Formula; Space group; System; Theory; Remark; Result
Li2CoNiO4; Imma; started as Imma (form 1); PBEsol; -; "density of electronic states g(E) within roughly 0.4 eV on either side of the Fermi level 0.300 states/eV per atom; spin polarization near the Fermi level 66.47 %; largest atomic spin magnetic moment 0.794 Bohr magnetons"
CMoN₄Ti₄; Imm2, #44; -; PBE; -; formation energy -1.3 eV/atom
beta-diantimony tetroxide; -; under uniaxial strain of +1.5% in the [100] direction; PET-OMAD-S+D3(BJ) (machine-learned potential); -; lowest ω_opt(Γ) (< 0 if imaginary) 77.78 cm^-1
ZrTaC2; P4/mmm; -; PBEsol; -; "density of electronic states g(E) within roughly 0.2 eV on either side of the Fermi level 0.284 states/eV per atom; mean magnitude of the group velocity on the Fermi surface 7.512 10⁵ m/s"
CrGe₃La; P6₃/mmc, #194; -1.5% biaxial strain parallel to (11-20); PBE; -; strain along the (11-20) plane normal 0.786 %
In₂NSb; Pmn2₁, #31; -; r2SCAN; -; mean atomic volume 23 Å³ per atom
Zn6S2Se3Te; P3m1; -; Stillinger-Weber (force field); -; compression modulus 86 GPa
As₄Ga₃In; P-4m2, #115; -; GFN1-xTB (tight binding); -; "C44 26.53 GPa; ν_VRH 0.328; empirical-model Hv 3.537 GPa; longitudinal acoustic velocity (polycrystalline average) 4.153 km s⁻¹; vt (polycrystal) 2.100 km s⁻¹; θD from the mean sound velocity 241.7 K"
PbSeSnTe; R3m, #160; -; rev-vdW-DF2; -; "density 7.178 g/cm³; mean nearest-neighbour distance 3.086 Å; lattice parameter a 4.434 Å; cell parameter along the c axis 21.71 Å; mean distance d_avg of the 6 nearest atoms from the Pb site 3.168 Å"
BGaP₂; R3m, #160; -; r2SCAN; -; mean atomic volume 16 Å³ per atom
BiO₄Se₂Y₃; Amm2, #38; +1% biaxial strain parallel to (010); LDA; doubtful: the k-points may have missed a band edge, or a crossing of bands; mh* (harmonic average over directions) 0.671 m_e
AgBr₄CuRb; P4₂/mmc, #131; -; r2SCAN+D3(BJ); -; density of electronic states g(E) within roughly 0.4 eV on either side of the Fermi level 0.174 states/eV per atom
Ba2SrTi3O9; Cmmm; -1.2% uniaxial strain along [010]; MACE-MPA-0+D3(BJ) (machine-learned potential); -; "ΔE vs. the undeformed cell 1.641 meV per atom; axial stress under uniaxial loading (tensile positive) -3.507 GPa"
In₄N₅Y; I4/m, #87; +0.75% biaxial strain parallel to (001); LDA; -; conduction-band effective mass 0.10 m_e
InAl5N3As3; P3m1; -; PET-OMAD-S (machine-learned potential); -; formation energy -0.4 eV/atom
HfO₄W; Pmn2₁, #31; -; r2SCAN; -; formation energy -2.7 eV/atom